Simulation summary

fluorinated β-Ga2O3(010), with 11.6 F per nm², reaction Ga* + 3 F* + SiI4(g) → Ga vacancy + GaF2I(g) + SiFI3(g) at a top Ga atom (originally bonded to 3 F and 2 O), 1.37 nm² cell by HSE06-D3(BJ)//r2SCAN+rVV10 (remark: r2SCAN+rVV10 missed its lab check on which materials etch; the surface is metastable, as it has a lower form) -> overall reaction energy per atom removed 3.26 eV
tricarbonyl(2,3-dimethylbutadiene)ruthenium adsorbed on bare Co(0001), coverage 0.68 per nm², intact by r2SCAN+rVV10 -> shortest bond from adsorbate Ru to surface Co 2.54 Å, shortest bond from adsorbate C to surface Co 1.85 Å, shortest bond from adsorbate O to surface Co 2.15 Å, largest change in Ru-C bond length on adsorption 0.246 Å, largest change in C-O bond length on adsorption 0.074 Å, largest change in C-C bond length on adsorption -0.014 Å
amorphous In-Ga-Zn oxide (In:Ga:Zn = 4:2:3), O atom (of a hydroxyl; neighbours Zn at 1.98 Å (which has 5 O), In at 2.23 Å (5 O), In at 2.38 Å (6 O); H at 0.973 Å; 0.97 Å from the defect) at interstitial H (charge -1; as a hydroxyl; nearest metals Zn at 2.4 Å, In at 2.6 Å, In at 2.6 Å, In at 3.0 Å and In at 3.0 Å) by LAK on r2SCAN geometries (remark: such values missed their lab check; a learned potential made the glass; it may ionize in a larger cell; metals trap two of the electrons, and in HSE06 such forms are almost never as stable as charge +1; includes a lasting rearrangement of the glass; the sign means little, as η is near 1) -> quadrupole coupling C_Q of ¹⁷O -6.43 MHz, field-gradient asymmetry η 0.82
holes self-trapped as a peroxide in the +2 charge state in amorphous indium zinc oxide (In:Zn atomic ratio 2:1), on atoms within a few Å of an O site at the top of the valence band, originally bonded to Zn at 1.89 Å, Zn at 1.90 Å, Zn at 1.94 Å, Zn at 2.02 Å by HSE06 (relaxed in HSE06) (remark: a learned potential made the glass; not checked against measurements, and a related check on crystals missed; one site in one model; includes a lasting rearrangement of the glass; a lower form of another sort isn't counted) -> effective correlation energy U -1.05 eV
XeF2 adsorbed on bare TiN(111), ending in Ti, coverage 1.08 per nm², reacted: split into Xe (on Ti) and 2 × F (on Ti), 2 Xe-F bonds opened by vdW-DF2 -> shortest bond from adsorbate F to surface Ti 2.18 Å
free-standing (110)-cut membrane of rutile-structured GeO2 (P42/mnm) comprising 4 cationic layers, 2×1 cell, with 1 H2O taken up on each face per 36 Å² cell by r2SCAN+rVV10 (remark: not checked against measurements) -> mean bond length of OH bound to 2 cations (at the surface) 1.93 Å, mean Bader charge of OH bound to 2 cations (at the surface) -0.60 e
single gas-phase pair of neutral Ba and Tl atoms, lowest electronic state found, head-on collision, by centre-of-mass energy by scalar-relativistic CCSD(T) (remark: not checked against measurements) -> distance of closest approach (at 300 eV) 1.056 Å, distance of closest approach (at 1000 eV) 0.792 Å, distance of closest approach (at 3000 eV) 0.581 Å
Cl on O's site in amorphous In-Ga-Zn oxide (In:Ga:Zn = 4:1:1), at an O site originally bonded to Ga at 2.07 Å, In at 2.18 Å, In at 2.19 Å, In at 2.20 Å by HISS (remark: a learned potential made the glass; not checked against measurements; one site in one model) -> reaction energy of filling the O vacancy (negative if favourable) (from ½Cl2, charge +2 when empty and +1 when filled, Fermi level at the conduction band minimum) -0.80 eV
otherwise H-terminated Si(111), band of the bend of SiH bonded to three Si (6 modes per cell) at the reacting site after the step SiH2Cl2(g) → SiHCl2* + H* (at two neighbouring top atoms (bare Si and bare Si)), 1.2 nm² cell by rev-vdW-DF2 (remark: not checked against measurements; the product may have lower forms) -> infrared intensity (per cell, field normal to the surface) 0.1 km/mol
amorphous HfO2 sandwiched between TaN(001) electrodes with 4.8 additional O atoms/nm², O atom (bonded to 2 Ta at 2.16 to 2.23 Å and 2 Hf at 2.22 to 2.31 Å; 1.8 Å from the defect's centre; 1.9 Å into the amorphous HfO2 from the electrode's outer plane) at an O vacancy (2.0 Å into the amorphous HfO2 from the electrode's outer plane) in a stack by PBEsol ΔSCF on r2SCAN geometries (remark: atoms' shifts narrowly missed their lab check; one small model of the interface; the stack has a lower, rebuilt form; includes a wider rearrangement of the stack; atoms move off their sites; a lower structure may be missing) -> core-level O 1s binding-energy shift (relative to the same atom without the defect) 0.10 eV, initial-state part of the O 1s shift (relative to the same atom without the defect) 0.28 eV, final-state (screening) part of the O 1s shift (relative to the same atom without the defect) -0.18 eV
wurtzite Al0.75Sc0.25N with 4.17% Zn on the cation sublattice and 4.17% O on the anion sublattice, stress-free, one quasi-random Al34Sc12Zn2N46O2 cell by LDA (remark: the same calculation in r2SCAN+rVV10 missed its lab check) -> optical permittivity perpendicular to c 5.15, optical permittivity along c 5.39
gaseous Mo(CO)5(NMe3) by PBE0-D3(BJ) -> shortest Mo-C distance (centre to ligand) 1.964 Å, longest Mo-C distance (centre to ligand) 2.038 Å, Mo-N distance (centre to ligand) 2.397 Å, intrinsic atomic orbital charge on the central Mo 0.25 e, Bader charge on the central Mo 1.34 e
the gas-phase dissociative ionization e⁻ + i-C4H10 → iPr⁺ + CH3 + 2 e⁻, parent molecule: isobutane by ωB97M-V//ωB97X-D3(BJ) -> thermochemical threshold energy at 0 K 10.93 eV
Cl substituting for Co at the coincidence interface of Si-terminated CoSi2(111) with N-terminated WC-type TaN(0001), one solute atom per 0.86 nm², matched at 7:12 surface cells, rotated by 10.9°, TaN strained by -2.2% and -2.2% by RPBE (remark: the same calculation in r2SCAN missed its lab check; an idealized interface, with no sites tried inside the TaN; a lower structure may exist; the clean interface may be only metastable; the conductor would break within itself first; the fracture surfaces are metastable) -> Rice-Wang change in the work of separation per solute atom (negative if embrittling) (solute on the CoSi2 fracture surface) -2.34 eV
H_i defect in amorphous In-Ga-Zn oxide, cation ratio In:Ga:Zn = 2:1:3, 162-atom sample no. 2 by HSE06 + transition-state theory with r2SCAN prefactors (remark: a learned potential made the glass; the activation energy is too high, to judge by measurements) -> activation energy of the defect's diffusivity (charge +1, 100 to 400 °C) 1.14 eV, log10 of the diffusivity's Arrhenius prefactor in cm²/s (charge +1, 100 to 400 °C) -1.2
zirconium (P63/mmc, no. 194), interstitial hydrogen (H_i) diffusion, no tunneling, direction unspecified by r2SCAN + harmonic transition-state theory (remark: this method missed its lab check on activation energies) -> ratio of deuterium's diffusivity to hydrogen's (100 °C) 0.82, ratio of deuterium's diffusivity to hydrogen's (400 °C) 0.78, ratio of deuterium's diffusivity to hydrogen's (800 °C) 0.74
alpha-quartz silica (P3221, no. 154), rhenium incorporated on the silicon sublattice by DD-RSH-CAM (remark: a further charge may be stable; the carriers may be the host's own; a charge may not be stable) -> highest stable charge 3 e
SiF3 adsorbed on Si-terminated C54-TiSi2(111) by rev-vdW-DF2 -> shortest bond from adsorbate Si to surface Ti 2.64 Å, shortest bond from adsorbate Si to surface Si 2.87 Å, F-Si bond length within the adsorbate 1.62 Å
monoclinic (P21/c) Hf0.5Zr0.5O2 with Eu on 18.8% of the cation sites and compensating vacancies on 4.69% of the O sites, stress-free, one quasi-random Hf13Zr13Eu6O61 cell by r2SCAN+rVV10 -> mean Born effective charge of Eu 3.97 e, mean Born effective charge of Hf 5.14 e, mean Born effective charge of Zr 5.13 e, mean Born effective charge of O -2.58 e
reaction in water in which HF, acting with H3PO4, cleaves the Si–O bond of a Si(OSiH3)F2-OSiH3 cluster used to model SiO2, 3 further explicit waters, etchant at 1 mol/L, its parts already together, associative path by LC-ωPBE-D3(BJ)/SMD//B3LYP-D4 (remark: this method missed its lab check; the change with temperature is unreliable) -> log10 of the Eyring rate per bond in s⁻¹ (80 °C, 1 mol/L of preassociated etchant) 2.6, log10 of the Eyring rate per bond in s⁻¹ (160 °C, 1 mol/L of preassociated etchant) 2.5
amorphous SiBCN with 8% H (modelled as Si28B24N54C8H10), one Ar atom, at one cell's lowest site, centred 3.02 Å from the nearest atom of the undisturbed glass, closest contact Ar to H 3.02 Å by rev-vdW-DF2 on r2SCAN+rVV10 geometries (remark: not checked against measurements; the glass is a bond-switching model) -> solution energy (from the free gas, negative if bound) -0.34 eV
InGaZnO4 (R3m) with Zr on 4% of the Ga sites (4.9×10²⁰ cm⁻³), crystal with Ga and Zn in separate layers, periodic array of neutral dopants, at the undoped r2SCAN lattice, no spin-orbit coupling by r2SCAN (remark: the same calculation in HSE06 missed its lab check) -> rise of the absorption edge (undoped host with as many electrons in rigid bands) 0.794 eV, optical effective mass (undoped host with as many electrons in rigid bands) 0.354 m_e, unscreened plasma energy (undoped host with as many electrons in rigid bands) 1.38 eV
the aqueous conversion of [Cu(C3H2O4)(H2O)2]⁻ (T-shaped, singlet, ligand bound by 1 carboxyl O) to [Cu(C3H3O4)(OH)]⁻ (linear, singlet, ligand bound by 1 carboxyl O, protonated at carboxyl O), balanced by liquid water; ligand, in any protonation state: malonate by LC-ωPBE-D3(BJ)/SMD//B3LYP-D4 with no outer waters (remark: not checked against measurements) -> standard Gibbs energy change at 25 °C -8.4 kJ/mol
HCO on the (211) surface of rhodium by rev-vdW-DF2 (remark: this method missed its lab check) -> formation energy (against CH4(g), H2O(g) and H2(g)) 1.01 eV
hydroxylated m-HfO2 (001) surface, bridging OH density 7.6 nm⁻², 1.05 nm² cell by r2SCAN+rVV10 -> highest occupied level of the slab (relative to vacuum) -7.09 eV, lowest unoccupied level of the slab (relative to vacuum) -2.26 eV
clean Cu(100) surface after uptake of 1.0 Cl atoms/nm², removal of one surface atom as Cu(g), 1.01 nm² cell by r2SCAN+rVV10 (remark: not checked against measurements; an upper bound) -> removal energy (at the easiest site found, with any ligands taken from the surface) 4.54 eV
(C_O + H) near the a-SiO2/a-InGaZnO4 interface (model 2), 1.7 Å into the amorphous SiO2 from interface 1 by TASK (remark: one site in one model; one charge is only metastable; the same calculation in HSE06 missed its lab check) -> transition level above valence band of amorphous InGaZnO4 (0/-1) 3.01 eV
rutile TiO2 supercell (8 formula units) with 1 C substituting for Ti, stress-free, space group Cm, the ideal rutile cell's axes a ≤ b, single domain at 0 K and fixed strain by LDA (remark: the same calculation in r2SCAN+rVV10 missed its lab check; the cell is polar, so this may be a frozen ferroelectric's response; undoped rutile TiO2 comes out much too soft) -> mean static permittivity 70.5, static permittivity along a 59.6, static permittivity along b 64.3, static permittivity along c 87.6
osmium monosilicide (Pm-3m, no. 221) by RPBE + defect scattering theory (remark: not checked against measurements; may not be converged with the cell's size; spin-orbit coupling would change it) -> residual resistivity per at.% of excess Os (dilute limit, with Si vacancy as the compensating defect) 14.0 μΩ cm, residual resistivity per at.% of excess Si (dilute limit, with Os vacancy as the compensating defect) 8.18 μΩ cm
gaseous Cu(OMe)2, name: dimethoxocopper by CCSD(T)//ωB97X-D3(BJ) (remark: not checked against measurements) -> vertical ionization energy 9.02 eV, vertical electron affinity 2.44 eV, adiabatic electron affinity 2.68 eV, anion vertical detachment energy 3.22 eV
gas-phase dissociative ionization e⁻ + GaHEt2 → GaHEt + C2H5⁺ + 2 e⁻ by CCSD(T)//ωB97X-D3(BJ) (remark: not checked against measurements) -> thermochemical threshold energy at 0 K 11.14 eV
reaction of adsorbed N2H4 with adsorbed F to give adsorbed NH2NH and adsorbed HF on Mo(110) pre-covered with 7.1 F atoms per nm², 1.12 nm² cell by harmonic transition-state theory on rev-vdW-DF2 (remark: this method missed its lab check on clean surfaces' barriers; the layer rearranges into a higher form than its reference, and a lower one may exist; an adsorbed state may be short-lived) -> log10 of the backward rate constant in s⁻¹ (300 °C, per site at unit coverages) 10.4